Simulation summary

Compound	Space group	System	Functional	Remark	Specific surface energy [J/m^2]	lab value
rocksalt MgO	-	(110) surface plane, 19.3 Å thick layer	SevenNet-0 (machine-learned potential)	-	2.12	MgO (Fm-3m): mean surface energy 1 J/m² (298 K, in vacuum or inert gas)
antifluorite K$_{2}$O	-	(110) surface plane, 4.5 Å thick layer	r2SCAN	-	0.33	-
TaN	P$\bar{6}$2m, no. 189	(10$\bar{1}$0) surface plane, 15.1 Å thick layer	PBE	-	3.27	-
YLuN2	P4/mmm	(110) surface, 7.1 Å film	WC	doubtful: it includes the strain energy of another functional's geometry	1.17	-
NiLaSi	I4$_{1}$md, no. 109	(100) surface plane, 6.3 Å thick layer	PBE	-	1.31	-
Si$_{2}$CGe	Pmn2$_{1}$, no. 31	(100) surface plane, 9.7 Å thick layer	PBEsol	-	0.71	-
RbCsSiBrI$_{5}$	Imm2, no. 44	(010) surface plane, 11.9 Å thick layer	PBEsol	-	0.09	-
Ga$_{3}$Fe	P4$_{2}$/mnm, no. 136	(001) surface plane, 6.6 Å thick layer	AM05	doubtful: it includes the strain energy of another functional's geometry	1.94	-
chalcopyrite ZnSnP2	I-42d	(110) surface, 5.9 Å film	PET-OMat-S (machine-learned potential)	-	0.71	-
Nb$_{2}$HfCN$_{2}$	Immm, no. 71	(001) surface plane, 4.7 Å thick layer	PBE	doubtful: it includes the strain energy of another functional's geometry	2.23	-
Cd$_{2}$CaAs$_{2}$	P$\bar{3}$m1, no. 164	(11$\bar{2}$0) surface plane, 8.9 Å thick layer	PET-MAD-S 1.6 (machine-learned potential)	-	0.75	-
CoSc$_{2}$	I4/mcm, no. 140	(101) surface plane, 8.4 Å thick layer	r2SCAN	doubtful: it includes the strain energy of another functional's geometry	1.43	-